{"formula": "rhombohedral WCsBr₆", "sg": "No. 166", "case": "+1.5% (0001) biaxial strain", "xc": "DFT-HSE06", "remark": "without LO-TO splitting", "top zone-centre optical mode [cm^-1]": 231}
{"formula": "tetragonal ZnCuTi₄", "sg": "No. 123", "xc": "MACE-MPA-0 (machine-learned potential)", "formation energy from the elements [eV/atom]": -0.14}
{"formula": "rhombohedral FeF₃", "xc": "DFT-HSE06", "remark": "not the ground state", "net magnetization [μB per atom]": 1.25}
{"formula": "hexagonal Cu₂La₂I", "sg": "No. 187", "xc": "DFT-PBEsol", "cell volume per atom [Å3/atom]": 26.1}